First-principles data

Within LDA on r2SCAN geometries, the (0001) intrinsic stacking fault with ...ABABCBCB... stacking in boron nitride (BN) (P6₃mc, No. 186) is found to have an electron potential-energy step across the fault, towards the cation face of -0.042 eV.

The I1 stacking fault on (0001) in BeO (P63mc) (under 2% compressive biaxial strain in the plane) was studied in HSE06 on r2SCAN geometries, where its electron potential-energy step across the fault, towards the cation face equals -0.099 eV.